First-principles data

* hydroxylated (-111) facet of m-HfO2 bearing 2.3 terminal and 2.3 bridging OH groups plus 2.3 adsorbed H2O per nm², surface O atom (bonded to 2 H and Hf; accepting an H bond from O, donating an H bond to N, donating an H bond to O; 0.3 Å below the adsorbate-free surface's top heavy atom) beside reacted Hf(NMe2)4 (split into C6H19HfN3 (with H from the slab, on Hf and O) and C2H7N (with H from the slab, with no bond to the surface)), coverage = 0.76/nm2: PBEsol ΔSCF on r²SCAN+rVV10 geometries (remark: its lab check passed, but had no case like this; other products may be lower) core-level O 1s binding energy (from the vacuum level of the adsorbate-free surface, calibrated to one measured line) 537.39 eV, core-level O 1s binding-energy shift (relative to the substrate's own line) 2.50 eV
* low-cristobalite SiO2 (101) facet terminated by single silanols at 4.9/nm², surface O atom (bonded to Si, and to Ir of the adsorbate; 0.4 Å below the adsorbate-free surface's top heavy atom) beside the adsorbed product of the step O-H* + Ir(MeCp)(chd) → O-Ir(chd)* + MeCpH (chd = 1,3-cyclohexadiene), coverage = 0.61/nm2: PBEsol ΔSCF on r²SCAN+rVV10 geometries (remark: its lab check passed, but had no case like this; the product may have lower forms) core-level O 1s binding energy (from the vacuum level of the adsorbate-free surface, calibrated to one measured line) 536.95 eV, core-level O 1s binding-energy shift (relative to the substrate's own line) -1.00 eV
* fluorinated anatase TiO2(101), with 5.2 terminal F and 5.2 bridging F per nm², O atom (bonded to H and C; donating an H bond to F) of intact adsorbed acetic acid, coverage = 0.86/nm2: r²SCAN ΔSCF on r²SCAN+rVV10 geometries (remark: its lab check passed, but had no case like this) core-level O 1s binding energy (from the vacuum level of the adsorbate-free surface, calibrated to one measured line) 540.61 eV, core-level O 1s binding-energy shift (relative to the substrate's own line) 3.27 eV, initial-state part of the O 1s shift (relative to the substrate's own line) 0.89 eV, final-state (screening) part of the O 1s shift (relative to the substrate's own line) 2.38 eV
* am-Ta2O5 with a surface OH concentration of 4.7 per nm², surface O atom (bonded to H and Ta, and to Ti of the adsorbate; donating an H bond to O; 1.1 Å below the adsorbate-free surface's top heavy atom) beside the adsorbed product of the step O-Ti(OiPr)3* + H2O → O-Ti(OH)(OiPr)2* + iPrOH (earlier: Ti(OiPr)4 binds at O-H and loses OiPr as iPrOH), coverage = 0.79/nm2: r²SCAN ΔSCF on r²SCAN+rVV10 geometries (remark: its lab check passed, but had no case like this; one small patch, and a learned potential made the glass; the surface is metastable, as it has a lower form; the product may have lower forms) core-level O 1s binding energy (from the vacuum level of the adsorbate-free surface, calibrated to one measured line) 536.07 eV, core-level O 1s binding-energy shift (relative to the substrate's own line) 0.83 eV, initial-state part of the O 1s shift (relative to the substrate's own line) 0.02 eV, final-state (screening) part of the O 1s shift (relative to the substrate's own line) 0.81 eV